Computed values

Calculations on Rb₂MgCl₂I₂ (I4/mmm, #139) with DFT-PBEsol yield a bulk modulus K of 18 GPa. Calculations on Ti4Co2Al5 (P2/m) with EAM (force field) (remark: doubtful: it relaxed to a cell whose proportions differ from the given one's by over 8%) yield a bulk modulus K of 63 GPa. Calculations on Ir₂NiO₆ (P4₂/mnm, #136) with PET-OMat-S (machine-learned potential) yield a bulk modulus K of 218 GPa. Calculations on La₃CSb (P6₃/mmc, #194) with PET-MAD-S 1.6 (machine-learned potential) yield a bulk modulus K of 37 GPa. Calculations on AgSbO₂ (P2₁/m, #11) with SevenNet-l3i5 (machine-learned potential) yield a bulk modulus K of 25 GPa. With MACE-MPA-0 (machine-learned potential), we obtain for YScO₄ (Cm, #8) a bulk modulus K of 164 GPa. With DFT-PBEsol, we obtain for Ti₂Zn₅Si (Pbam, #55) a bulk modulus K of 123 GPa. With DFT-HSE06, we obtain for W₄Mo₃C₇ (P6̄m2, #187) a bulk modulus K of 410 GPa. Calculations on ordered Ba₀.₂Ca₀.₈Te₀.₆Se₀.₄ (Cm, #8) with PET-OMAD-S (machine-learned potential) yield a bulk modulus K of 39 GPa. With PET-MAD-S 1.6 (machine-learned potential), we obtain for Ti₁₂Sn₃Pb (Imm2, #44) a bulk modulus K of 103 GPa. Calculations on YSc₂H₃I₆ (Cm, #8) with PET-OMat-S+D3(BJ) (machine-learned potential) yield a bulk modulus K of 31 GPa. With DFT-PBEsol, we obtain for Ti₂Co₂In (P4/mbm, #127) a bulk modulus K of 161 GPa. Calculations on NiAuAgIn₂ (P3m1, #156) with MACE-MPA-0 (machine-learned potential) yield a bulk modulus K of 76 GPa. Calculations on CoPdNi₄ (P4mm, #99) with DFT-PBEsol yield a bulk modulus K of 224 GPa. Calculations on InGa2As2Sb (Cm) with DFT-PBEsol yield a bulk modulus K of 58 GPa. Calculations on Ba₃HfZr₂P₆ (C2/m, #12) with DFT-PBEsol yield a bulk modulus K of 77 GPa. With DFT-PBEsol, we obtain for La3NiAl5 (P-62m) a bulk modulus K of 67 GPa. With PET-MAD-S 1.6 (machine-learned potential), we obtain for NbV3Mo2Si4 (Amm2) a bulk modulus K of 178 GPa. With DFT-r2SCAN, we obtain for CdGePAs (I2₁2₁2₁, #24) a bulk modulus K of 67 GPa. With DFT (LDA), we obtain for Ca₅As₄P₄ (C2/m, #12) a bulk modulus K of 55 GPa. With DFT-PBEsol, we obtain for Ir₆Zn₃Al₂Ga (Cmmm, #65) a bulk modulus K of 243 GPa. Calculations on Pt2NiAg (R-3m) with DFT-PBEsol yield a bulk modulus K of 218 GPa. With PET-OMat-S (machine-learned potential), we obtain for Ti₂RuNiGe₂ (Pmn2₁, #31) a bulk modulus K of 161 GPa. With DFT-PBEsol, we obtain for Ag₂GaS₃ (Cc, #9) a bulk modulus K of 71 GPa.